DFT results

Calculations on the reaction O-H* + AlMe2(OiPr) → O-AlMe2* + iPrOH (AlMe2(OiPr) = isopropoxodimethylaluminium) at a full inhibitor layer of (dimethylamino)trimethylsilane (bound by SiMe3(NMe2) + H* → SiC3H9* + C2H7N; 2.8 per nm²), less one molecule per cell, on amorphous SiO2 with 4.1 OH per nm² (1.45 nm² cell) with HSE06-D3(BJ)//r²SCAN+rVV10 (remark: not checked against measurements; from a constrained structure, not a true saddle; one patch of a glass that a learned potential made; the slab has a lower form; the true top may be higher) yield a transition-state level, with the zero of energy at the separated reactants of -0.73 eV and a transition-state energy relative to the adsorbed state of 0.38 eV.
With r²SCAN on HSE06 geometries, we obtain for Si on Ga's site next to a vacancy of Ga in wurtzite GaN in P63mc (charge 0, spin 1, about C1 symmetry, nucleus: Ga with 4 N at 1.93 to 1.95 Å, 3.89 Å from the atom with the most spin, mean of 2 alike) (remark: the ground state is unsure) a ⁶⁹Ga nuclear quadrupole coupling eQV_zz/h of 11.3 MHz and a net spin within the atom's Voronoi cell of -0.006 electrons.
Calculations on an O atom (neighbours Ga at 1.87 Å (which has 5 O), Zn at 1.95 Å (4 O), In at 2.18 Å (6 O); 3.51 Å from the defect) at an O vacancy holding one H (charge -1; as H on metal; the missing O was bonded to 1 In, 1 Ga and 1 Zn; nearest metals In at 1.7 Å, Ga at 1.8 Å, Zn at 2.1 Å, Zn at 2.8 Å and Ga at 3.1 Å) in a-InGaZnO4 (cooling rate 3 K/ps) with LAK ΔSCF on r²SCAN geometries (remark: not checked against measurements; a learned potential made the glass; metals trap two of the electrons, and in HSE06 such forms are almost never as stable as charge +1; without the cell's charged background, about 0.2 eV higher per unit of positive charge) yield an oxygen 1s core-level binding energy minus its mean value in the film without defects of -0.37 eV.
Calculations on a surface O atom (bonded to H and Hf, and to Hf of the adsorbate; 0.1 Å above the adsorbate-free surface's top heavy atom) beside the adsorbed product of the step O-HfCl3* + H2O → O-HfCl2(OH)* + HCl (earlier: HfCl4 binds at O-H and loses Cl as HCl) on hydroxylated monoclinic HfO2(-111) surface (2.3 terminal OH/nm², 2.3 bridging OH/nm²) (coverage = 0.76/nm2) with r²SCAN on r²SCAN+rVV10 geometries (remark: the product may have lower forms) yield a ground-state Bader charge of O of -1.30 e and a Bader charge of O with the core hole (hole charge included) of -0.83 e.
Calculations on a H–N defect pair (H_i–N_i) in diamond cubic Si (C1 geometry, q = 0) with RPBE at r²SCAN's lattice (remark: the structure may be metastable in r2SCAN) yield a bond length r(N–H) at the defect centre (64-site cell, one-point Brillouin-zone sampling) of 1.024 Å.
Calculations on thermal ALD of Mo on Mo(111) from MoO2Cl2, then NH3 (doses: 10 Pa for 2 s then 100 Pa for 10 s, with 5 s purges) with a mean-field microkinetic model on r²SCAN+rVV10//rev-vdW-DF2 (worse than guessing on published processes) (remark: this model missed its lab check; saturation is unsure, as dense layers rebuild the surface; no growth of Mo, with solid MoO2 favoured; that may be false, as this functional puts deposition too far uphill) yield a net per-cycle Mo growth at 300 °C of 0.00 atoms/nm² and a net per-cycle Mo growth at 400 °C of 0.00 atoms/nm².
With transition-state theory on rev-vdW-DF2//r²SCAN+rVV10, we obtain for the reaction HfCl4 → HfCl3* + Cl* at a full inhibitor layer of 1,2,4-triazole (bound by triazole → C2H3N3*; 3.8 per nm²) on bare ruthenium(0001) (surface cell area 1.57 nm², p = 10 Pa) (remark: not checked against measurements; an unconfirmed saddle; the inhibitors move aside, over an unknown barrier; the product can fall back, so it assumes a further step that takes 1 s; with estimated vibrations) a log10 of the net rate per site in s⁻¹ at 150 °C, for this reaction in the absence of competing ones of -3.6, a log10 of the net rate per site in s⁻¹ at 250 °C, for this reaction in the absence of competing ones of -2.8 and a log10 of the net rate per site in s⁻¹ at 350 °C, for this reaction in the absence of competing ones of -2.3.
With r²SCAN+rVV10, we obtain for a surface Ir atom (bonded to 9 Ir, and to W of the adsorbate; level with the adsorbate-free surface's top heavy atom; one of 2 alike) beside reacted W(CO)6 (split into C4O4W (on Ir) and 2 × CO (on Ir)) on clean (111) surface of iridium (coverage = 0.98/nm2) (remark: other products may be lower) a shortest Ir-Ir bond distance of 2.69 Å, a largest bond length d(Ir–Ir) of 2.81 Å and an iridium–tungsten bond distance to the adsorbate of 2.66 Å.
Calculations on wz-AlN with B on 16.7% of all cation sites, ordered into alternate cation layers along c (no applied stress or strain, Al40B8N48 cell, mono-domain) with r²SCAN (remark: not checked against measurements) yield a piezoelectric constant e33 of 1.50 C/m2, a piezoelectric constant e31 of -0.42 C/m2, a piezoelectric constant e15 of -0.17 C/m2 and an effective piezoelectric stress coefficient e31,f of a clamped film of -0.84 C/m2.
With rev-vdW-DF2, we obtain for the surface reaction Al(CH3CH(CH2)CH3)3Cl(ads) + Ta(CH3)3Cl(ads) → Al(CH3CH(CH2)CH3)2Cl(ads) + Ta(CH3CH(CH2)CH3)(CH3)3Cl(ads) on Al3Ta(110) with Al termination (remark: this method puts whole depositions too far uphill; a pose with a barely broken bond is lower) a reaction energy for separately adsorbed reactants and products of 0.62 eV.